TiVMo2N4 [P-6m2], SL with (m, n) = (2, 2) by PBEsol → density 7.650 g/cm^3, average nearest-neighbor distance 2.112 Å, a-axis length 2.818 Å, unit-cell edge length c 21.89 Å, mean bond length at the Ti site for 6-fold coordination 2.153 Å, mean bond length at the V site for 6-fold coordination 2.082 Å
CuPt-type Ga2SbAs by PBEsol → density 5.447 g/cm^3, average nearest-neighbor distance 2.503 Å, a-axis length 4.168 Å, unit-cell edge length c 20.44 Å, mean bond length at the Sb site for 4-fold coordination 2.605 Å
TiCrN2 [P4/mmm], SL with (m, n) = (1, 1) by PBEsol → density 5.953 g/cm^3, average nearest-neighbor distance 2.065 Å, a-axis length 2.939 Å, unit-cell edge length c 4.130 Å, mean bond length at the Ti site for 6-fold coordination 2.074 Å, mean bond length at the Cr site for 6-fold coordination 2.074 Å
In2AlGaN4 [Pm], 2 + 2 superlattice by PBEsol → density 6.067 g/cm^3, average nearest-neighbor distance 1.977 Å, a-axis length 5.808 Å, lattice parameter b 3.328 Å, unit-cell edge length c 10.83 Å, β (conventional cell) 90.56 degrees
PtPdTe2Se2 [P2], 2 + 2 superlattice by PBEsol → density 9.001 g/cm^3, average nearest-neighbor distance 2.577 Å, a-axis length 4.997 Å, lattice parameter b 7.786 Å, unit-cell edge length c 6.778 Å, β (conventional cell) 91.15 degrees
Ti4Si2PbGe [Pmmm], 2 + 2 superlattice by PBE (remark: doubtful: the cells may differ in a second way, such as a distortion that only some of them made, so their differences needn't come from the stated change) → density 6.364 g/cm^3, average nearest-neighbor distance 2.694 Å, a-axis length 3.674 Å, lattice parameter b 3.847 Å, unit-cell edge length c 19.48 Å, mean bond length at the Ge site for 12-fold coordination 2.816 Å
PdPtSi2 [Pmn21], 2 + 2 superlattice by PBEsol → density 10.08 g/cm^3, average nearest-neighbor distance 2.425 Å, a-axis length 3.549 Å, lattice parameter b 11.13 Å, unit-cell edge length c 5.966 Å, mean bond length at the Pt site for 10-fold coordination 2.662 Å
ZrHfO4 [Cmmm] by PBE → density 7.166 g/cm^3, average nearest-neighbor distance 2.100 Å, a-axis length 6.896 Å, lattice parameter b 6.911 Å, unit-cell edge length c 3.245 Å, mean bond length at the Zr site for 6-fold coordination 2.115 Å